* BaAu2Ga2 (I4/mmm), +1.5% uniaxial strain along [001]: HSE12 average volume per atom 23.6 Å³ per atom